crystal	symmetry	functional	plasmonic quality −ε1/ε2 at 300 nm
Ca$_{2}$As	#139	r2SCAN+rVV10	0.00